First-principles data

Calculations on copper-site manganese (Mn(Cu)) (8-fold site) in Cu3Sr5 (space group Fmmm, orthorhombic) (substituted fraction x = 1/12) with PET-OMat-S (machine-learned potential) yield a ΔE_sub of 1.20 eV.